First-principles data

compound; space group; system; functional; remark; result
ScNiAl intermetallic; P6₃/mmc, no. 194; -; SG4; -; density of states within about 0.2 eV of the Fermi level 0.560 states/eV per atom
Pb₂SSc₂Te₄; R3m, no. 160; -; r2SCAN+rVV10; -; density of states within about 0.2 eV of the Fermi level 0.175 states/eV per atom
Rh₇Sn intermetallic; Fm3̄m, no. 225; -; DFT-r2SCAN; doubtful; density of states within about 0.2 eV of the Fermi level 0.932 states/eV per atom
Sc₂Ru₂Al intermetallic; Immm, no. 71; -; TASK; -; density of states within about 0.2 eV of the Fermi level 0.555 states/eV per atom
IrAg₂CuAl₄ intermetallic; P3m1, no. 156; -; vdW-DF-cx; -; density of states within about 0.2 eV of the Fermi level 0.234 states/eV per atom
In₂SbSe; P4/mmm, no. 123; fixed In₂SbTe cell; WC; -; "density of states within about 0.2 eV of the Fermi level 0.399 states/eV per atom; mean Fermi velocity 8.592 10⁵ m/s"
tungsten hafnium molybdenum oxide (WHfMoO₆); P312, no. 149; -; rMS-RPBEl; -; "density of states within about 0.2 eV of the Fermi level 0.404 states/eV per atom; spin polarisation near the Fermi level -99.42 %; largest spin moment on one atom 1.889 μB"
Pd₂In₃ intermetallic; P3̄m1, no. 164; -; HSE03; -; density of states within about 0.2 eV of the Fermi level 0.267 states/eV per atom
Ni₃Cu intermetallic; I4/mmm, no. 139; -; DFT (LDA); -; "density of states within about 0.2 eV of the Fermi level 1.329 states/eV per atom; mean Fermi velocity 2.015 10⁵ m/s; spin polarisation near the Fermi level -64.66 %; largest spin moment on one atom 0.500 μB"
Au5Sn; R32; at 10 GPa; LDA (VWN); -; density of states within about 0.2 eV of the Fermi level 0.265 states/eV per atom
Au₃Mn₂ intermetallic; I4/mmm, no. 139; -; DFT-r2SCAN; not the ground state; "density of states within about 0.2 eV of the Fermi level 0.339 states/eV per atom; spin polarisation near the Fermi level -17.38 %; shear modulus (Hill average) 30.43 GPa; Young's modulus (Hill average) 84.60 GPa; largest spin moment on one atom 4.254 μB; Poisson's ratio (Hill average) 0.390"
Lu2AlSi2; Immm; -; DFT-r2SCAN; -; "density of states within about 0.2 eV of the Fermi level 0.429 states/eV per atom; Drude plasma energy (mean over directions) 4.535 eV; resistivity times mean free path, ρλ (mean over directions) 14.93 10⁻¹⁶ Ω m²"
NiCo₂Al₃ intermetallic; P4/mmm, no. 123; -; DFT-r2SCAN; -; density of states within about 0.2 eV of the Fermi level 0.558 states/eV per atom
AlAs₂In₂N; P3m1, no. 156; -; DFT-PBEsol; -; "density of states within about 0.2 eV of the Fermi level 0.121 states/eV per atom; shear modulus (Hill average) 30.21 GPa; Young's modulus (Hill average) 79.82 GPa; elastic constant C11 116.5 GPa; elastic constant C12 52.31 GPa; elastic constant C13 47.18 GPa"
B1 indium mononitride; -; +3% [110] uniaxial strain; PBEsol+D3; -; "density of states within about 0.2 eV of the Fermi level 0.020 states/eV per atom; energy relative to the unstrained cell 8.975 meV/atom; uniaxial stress, positive in tension 7.742 GPa"
hexagonal diplatinum silicide; -; -; DFT-HSE06; -; density of states within about 0.2 eV of the Fermi level 0.148 states/eV per atom
PtRhAl₂ intermetallic; I4̄m2, no. 119; fixed PtNiAl₂ cell; r2SCAN+rVV10; -; "density of states within about 0.2 eV of the Fermi level 0.393 states/eV per atom; mean Fermi velocity 6.234 10⁵ m/s; Drude plasma energy (mean over directions) 6.031 eV; Drude plasma energy (in the basal plane) 6.259 eV; Drude plasma energy (along c) 5.546 eV; resistivity times mean free path, ρλ (mean over directions) 9.665 10⁻¹⁶ Ω m²"
AuInTe2; R3m; -; LAK; -; "density of states within about 0.2 eV of the Fermi level 0.196 states/eV per atom; mean Fermi velocity 4.146 10⁵ m/s"
rock-salt ZrN; Fm-3m; +0.8% biaxial strain in the (110) plane; DFT-HSE06; -; "density of states within about 0.2 eV of the Fermi level 0.287 states/eV per atom; mean Fermi velocity 11.62 10⁵ m/s"
MgIrGa; I4mm; -; DFT-HSE06; -; "density of states within about 0.2 eV of the Fermi level 0.233 states/eV per atom; mean Fermi velocity 3.155 10⁵ m/s"
Cu3Au-type Ir₃Ti; -; +1% equibiaxial strain in (001); DFT-PBEsol; -; "density of states within about 0.2 eV of the Fermi level 0.671 states/eV per atom; mean Fermi velocity 4.879 10⁵ m/s; energy relative to the unstrained cell 3.903 meV/atom; mean in-plane stress, positive in tension 4.537 GPa"
Ru₅Al intermetallic; P6̄m2, no. 187; -; HISS+SOC; -; density of states within about 0.2 eV of the Fermi level 0.505 states/eV per atom
LaNO₂Sc₂; P3̄m1, no. 164; -; DFT (LDA); -; density of states within about 0.2 eV of the Fermi level 0.232 states/eV per atom
Mg₃Ni₂Cu intermetallic; Cmmm, no. 65; -; DFT-HSE06; doubtful; density of states within about 0.2 eV of the Fermi level 0.344 states/eV per atom